Computed values

According to DFT-r2SCAN, FePt$_{2}$ (space group I4/mmm) has a V$_{zz}$(Fe) of 2.09 ×10²¹ V/m² and an iron electric field gradient (EFG) asymmetry parameter of 0.00.
At the DFT-r2SCAN level, NiIr2Pt (space group P4mm) shows a V$_{zz}$(Ni) of 2.73 ×10²¹ V/m², a nickel electric field gradient (EFG) asymmetry parameter of 0.00, an absolute value of eQV_zz/h at the nickel nucleus of 10.7 MHz and a highest pure quadrupole resonance frequency of nickel of 5.34 MHz.
At the r²SCAN+rVV10 level, InSnS$_{3}$ (space group P-31m) shows a V$_{zz}$(S) of 10.6 ×10²¹ V/m², a sulfur electric field gradient (EFG) asymmetry parameter of 0.20, an absolute value of eQV_zz/h at the sulfur nucleus of 17.8 MHz and a highest pure quadrupole resonance frequency of sulfur of 8.95 MHz.
According to DFT-r2SCAN, Cu$_{4}$In (space group Imma) has a V$_{zz}$(In) of 5.82 ×10²¹ V/m², an indium electric field gradient (EFG) asymmetry parameter of 0.81, an absolute value of eQV_zz/h at the indium nucleus of 109 MHz and a highest pure quadrupole resonance frequency of indium of 17.1 MHz.
At the DFT-r2SCAN level, Fr$_{2}$ZrTe$_{3}$O$_{12}$ (space group R-3m) shows a V$_{zz}$(Fr) of -3.83 ×10²¹ V/m², a francium electric field gradient (EFG) asymmetry parameter of 0.00, a V$_{zz}$(Zr) of -7.16 ×10²¹ V/m², a zirconium electric field gradient (EFG) asymmetry parameter of 0.00, an absolute value of eQV_zz/h at the zirconium nucleus of 30.5 MHz and a highest pure quadrupole resonance frequency of zirconium of 9.14 MHz.
According to DFT-r2SCAN, AgMnSnS4 (space group Imma) has a V$_{zz}$(Ag) of 1.20 ×10²¹ V/m², a silver electric field gradient (EFG) asymmetry parameter of 0.69, a V$_{zz}$(Mn) of -0.85 ×10²¹ V/m², a manganese electric field gradient (EFG) asymmetry parameter of 0.31, an absolute value of eQV_zz/h at the manganese nucleus of 6.82 MHz and a highest pure quadrupole resonance frequency of manganese of 2.01 MHz.
According to DFT-r2SCAN, La$_{2}$WO$_{6}$ (space group P2$_{1}$2$_{1}$2$_{1}$) has a V$_{zz}$(W) of 12.1 ×10²¹ V/m² and a tungsten electric field gradient (EFG) asymmetry parameter of 0.52.
At the r²SCAN+rVV10 level, C$_{23}$H$_{24}$Cl$_{2}$CoN$_{5}$O$_{2}$P (space group P1) shows a V$_{zz}$(Co) of 6.59 ×10²¹ V/m², a cobalt electric field gradient (EFG) asymmetry parameter of 0.82, an absolute value of eQV_zz/h at the cobalt nucleus of 66.9 MHz, a highest pure quadrupole resonance frequency of cobalt of 13.3 MHz, a V$_{zz}$(P) of 3.86 ×10²¹ V/m² and a phosphorus electric field gradient (EFG) asymmetry parameter of 0.20.
At the r²SCAN+rVV10 level, MgAl2Te2Se2 (space group P1) shows a V$_{zz}$(Mg) of 0.54 ×10²¹ V/m², a magnesium electric field gradient (EFG) asymmetry parameter of 0.33, an absolute value of eQV_zz/h at the magnesium nucleus of 2.59 MHz and a highest pure quadrupole resonance frequency of magnesium of 0.760 MHz.
According to DFT-r2SCAN, Zr3SnO4F6 (space group Fm-3m) has a V$_{zz}$(Zr) of 5.04 ×10²¹ V/m², a zirconium electric field gradient (EFG) asymmetry parameter of 0.00, an absolute value of eQV_zz/h at the zirconium nucleus of 21.5 MHz, a highest pure quadrupole resonance frequency of zirconium of 6.44 MHz, a V$_{zz}$(Sn) of 0.00 ×10²¹ V/m² and a V$_{zz}$(O) of 1.71 ×10²¹ V/m².
At the r²SCAN+rVV10 level, strontium tetrachloroaluminate (SrAl$_{2}$Cl$_{8}$) (space group P2/c) shows a V$_{zz}$(Sr) of -1.09 ×10²¹ V/m², a strontium electric field gradient (EFG) asymmetry parameter of 0.55, an absolute value of eQV_zz/h at the strontium nucleus of 8.05 MHz, a highest pure quadrupole resonance frequency of strontium of 1.31 MHz, a V$_{zz}$(Al) of -0.56 ×10²¹ V/m² and an aluminum electric field gradient (EFG) asymmetry parameter of 0.41.
At the r²SCAN+rVV10 level, C18H14N2O4S (space group P-1) shows a V$_{zz}$(S) of -20.9 ×10²¹ V/m², a sulfur electric field gradient (EFG) asymmetry parameter of 0.92, an absolute value of eQV_zz/h at the sulfur nucleus of 35.2 MHz and a highest pure quadrupole resonance frequency of sulfur of 19.9 MHz.
According to DFT-r2SCAN, Sr$_{2}$BiPdO$_{6}$ (space group P2$_{1}$/c) has a V$_{zz}$(Sr) of -4.70 ×10²¹ V/m², a strontium electric field gradient (EFG) asymmetry parameter of 0.59, an absolute value of eQV_zz/h at the strontium nucleus of 34.7 MHz, a highest pure quadrupole resonance frequency of strontium of 5.62 MHz, a V$_{zz}$(Bi) of -2.96 ×10²¹ V/m² and a bismuth electric field gradient (EFG) asymmetry parameter of 0.67.
According to DFT-r2SCAN, FeCo$_{2}$ (space group C2/m) has a V$_{zz}$(Fe) of 0.61 ×10²¹ V/m² and an iron electric field gradient (EFG) asymmetry parameter of 0.34.
At the r²SCAN+U level, NbVO$_{4}$ (space group Cmm2) shows a V$_{zz}$(Nb) of -11.0 ×10²¹ V/m², a niobium electric field gradient (EFG) asymmetry parameter of 0.38, an absolute value of eQV_zz/h at the niobium nucleus of 84.8 MHz, a highest pure quadrupole resonance frequency of niobium of 14.0 MHz, a V$_{zz}$(V) of 8.30 ×10²¹ V/m² and a vanadium electric field gradient (EFG) asymmetry parameter of 0.36.
At the DFT-r2SCAN level, Ca2Ni3PtP4 (space group P-4m2) shows a V$_{zz}$(Ca) of -0.12 ×10²¹ V/m², a calcium electric field gradient (EFG) asymmetry parameter of 0.11, an absolute value of eQV_zz/h at the calcium nucleus of 0.117 MHz and a highest pure quadrupole resonance frequency of calcium of 0.025 MHz.
According to r²SCAN+rVV10, SrSn$_{4}$Te$_{5}$ (space group Immm) has a V$_{zz}$(Sr) of -2.57 ×10²¹ V/m², a strontium electric field gradient (EFG) asymmetry parameter of 0.34, an absolute value of eQV_zz/h at the strontium nucleus of 19.0 MHz and a highest pure quadrupole resonance frequency of strontium of 3.13 MHz.
At the DFT-r2SCAN level, HfTi$_{2}$Fe$_{9}$ (space group R-3m) shows a V$_{zz}$(Hf) of 19.7 ×10²¹ V/m², a hafnium electric field gradient (EFG) asymmetry parameter of 0.00, an absolute value of eQV_zz/h at the hafnium nucleus of 1604 MHz, a highest pure quadrupole resonance frequency of hafnium of 344 MHz, a V$_{zz}$(Ti) of 0.31 ×10²¹ V/m² and a titanium electric field gradient (EFG) asymmetry parameter of 0.00.
At the DFT-r2SCAN level, Sr4MgRe2O12 (space group R-3m) shows a V$_{zz}$(Mg) of 0.03 ×10²¹ V/m², a magnesium electric field gradient (EFG) asymmetry parameter of 0.00, an absolute value of eQV_zz/h at the magnesium nucleus of 0.142 MHz, a highest pure quadrupole resonance frequency of magnesium of 0.043 MHz, a V$_{zz}$(Re) of 4.13 ×10²¹ V/m² and a rhenium electric field gradient (EFG) asymmetry parameter of 0.00.
At the r²SCAN+rVV10 level, C$_{16}$H$_{18}$Cl$_{2}$N$_{2}$O$_{10}$Pd (space group P-1) shows a V$_{zz}$(N) of -4.27 ×10²¹ V/m², a nitrogen electric field gradient (EFG) asymmetry parameter of 0.03, an absolute value of eQV_zz/h at the nitrogen nucleus of 2.11 MHz, a highest pure quadrupole resonance frequency of nitrogen of 1.60 MHz, a V$_{zz}$(Cl) of 16.9 ×10²¹ V/m² and a chlorine electric field gradient (EFG) asymmetry parameter of 0.39.
According to r²SCAN+rVV10, C$_{4}$H$_{6}$N$_{4}$O (space group P2$_{1}$/c) has a V$_{zz}$(O) of -12.4 ×10²¹ V/m², an oxygen electric field gradient (EFG) asymmetry parameter of 0.85, an absolute value of eQV_zz/h at the oxygen nucleus of 7.65 MHz and a highest pure quadrupole resonance frequency of oxygen of 2.07 MHz.
At the DFT-r2SCAN level, CaSnSi4O10 (space group P4/ncc, no. 130) shows a V$_{zz}$(Ca) of -0.86 ×10²¹ V/m², a calcium electric field gradient (EFG) asymmetry parameter of 0.00, an absolute value of eQV_zz/h at the calcium nucleus of 0.852 MHz, a highest pure quadrupole resonance frequency of calcium of 0.182 MHz, a V$_{zz}$(Sn) of -7.43 ×10²¹ V/m² and a tin electric field gradient (EFG) asymmetry parameter of 0.00.
At the DFT-r2SCAN level, Sr$_{2}$GeAsN (space group P2$_{1}$/m) shows a V$_{zz}$(Ge) of -16.9 ×10²¹ V/m², a germanium electric field gradient (EFG) asymmetry parameter of 0.34, an absolute value of eQV_zz/h at the germanium nucleus of 79.9 MHz, a highest pure quadrupole resonance frequency of germanium of 13.2 MHz, a V$_{zz}$(As) of -13.7 ×10²¹ V/m² and an arsenic electric field gradient (EFG) asymmetry parameter of 0.61.
According to r²SCAN+U, V3O5F (space group Amm2) has a V$_{zz}$(F) of -8.09 ×10²¹ V/m² and a fluorine electric field gradient (EFG) asymmetry parameter of 0.36.
At the DFT-r2SCAN level, SrAgZn2Sn (space group Imm2) shows a V$_{zz}$(Sn) of 9.53 ×10²¹ V/m² and a tin electric field gradient (EFG) asymmetry parameter of 0.18.
According to DFT-r2SCAN, YCuGa$_{2}$ (space group Cmcm) has a V$_{zz}$(Y) of -0.56 ×10²¹ V/m², an yttrium electric field gradient (EFG) asymmetry parameter of 0.10, a V$_{zz}$(Cu) of 1.22 ×10²¹ V/m², a copper electric field gradient (EFG) asymmetry parameter of 0.66, an absolute value of eQV_zz/h at the copper nucleus of 6.51 MHz and a highest pure quadrupole resonance frequency of copper of 3.49 MHz.
According to DFT-r2SCAN, Nb12ZnSn3 (space group Pmmm) has a V$_{zz}$(Zn) of -0.17 ×10²¹ V/m², a zinc electric field gradient (EFG) asymmetry parameter of 0.57, an absolute value of eQV_zz/h at the zinc nucleus of 0.499 MHz and a highest pure quadrupole resonance frequency of zinc of 0.142 MHz.
According to DFT-r2SCAN, Y2BiSbO8 (space group Cmmm) has a V$_{zz}$(Sb) of -14.6 ×10²¹ V/m², an antimony electric field gradient (EFG) asymmetry parameter of 0.91, an absolute value of eQV_zz/h at the antimony nucleus of 192 MHz and a highest pure quadrupole resonance frequency of antimony of 51.5 MHz.
At the DFT-r2SCAN level, Ti$_{2}$Cu (space group I4/mmm) shows a V$_{zz}$(Ti) of -0.16 ×10²¹ V/m², a titanium electric field gradient (EFG) asymmetry parameter of 0.00, an absolute value of eQV_zz/h at the titanium nucleus of 0.984 MHz, a highest pure quadrupole resonance frequency of titanium of 0.211 MHz, a V$_{zz}$(Cu) of -3.98 ×10²¹ V/m² and a copper electric field gradient (EFG) asymmetry parameter of 0.00.
According to DFT-r2SCAN, CoGe13Si17P (space group Pm) has a V$_{zz}$(Co) of -3.60 ×10²¹ V/m², a cobalt electric field gradient (EFG) asymmetry parameter of 0.50, an absolute value of eQV_zz/h at the cobalt nucleus of 36.5 MHz, a highest pure quadrupole resonance frequency of cobalt of 7.63 MHz, a V$_{zz}$(P) of -6.48 ×10²¹ V/m² and a phosphorus electric field gradient (EFG) asymmetry parameter of 0.31.
According to DFT-r2SCAN, TiPdIn (space group Cmcm) has a V$_{zz}$(Ti) of 1.69 ×10²¹ V/m², a titanium electric field gradient (EFG) asymmetry parameter of 0.73, an absolute value of eQV_zz/h at the titanium nucleus of 10.1 MHz, a highest pure quadrupole resonance frequency of titanium of 2.04 MHz, a V$_{zz}$(Pd) of -2.96 ×10²¹ V/m² and a palladium electric field gradient (EFG) asymmetry parameter of 0.10.
At the r²SCAN+rVV10 level, USnS4 (space group C2/m) shows a V$_{zz}$(Sn) of -1.62 ×10²¹ V/m² and a tin electric field gradient (EFG) asymmetry parameter of 0.95.